AgInSiSe4 (space group I-4) by r²SCAN+rVV10 => density ρ 5.27 g/cm^3, decomposition energy (negative if stable) 24 meV atom⁻¹, E_coh per atom 3.56 eV atom⁻¹
Li4Cu2TaVS8 (space group P-4m2) by r²SCAN => shear elastic modulus 10 GPa, modulus of elasticity 25 GPa
Ba8AgP5 (space group I-4) by r²SCAN+rVV10 => calculated electronic band gap 1.2 eV
ZrPd2Be3 (space group P6/mmm) by r²SCAN+rVV10 => volume 13 Å3/atom
Sc2Rh6B (space group Fm-3m), (110) surface by r²SCAN => work function φ 4.2 eV
W6Mo (space group R-3m) by r²SCAN+D4 => volume 16 Å3/atom
Be2BN (space group R-3m) by r²SCAN => calculated electronic band gap 0.0 eV
CaBeO2 (space group I-42d) by r²SCAN => magnetic moment 0.0 Bohr magnetons per atom